Simulation summary

Q: What does r2SCAN give for a Ti dopant on a Sn site (Ti(Sn)) in SnPd6Te2 in Cm (1 out of 4)?
A: The density of states within about 0.4 eV of the Fermi level is 0.435 states/eV per atom.

Task: estimate the WC result for Mg at a substitutional site (Mg(Cr)) (12-fold site) in delta-elemental chromium (12.5% Mg-doped).
Answer: density of states within about 0.4 eV of the Fermi level 0.858 states/eV per atom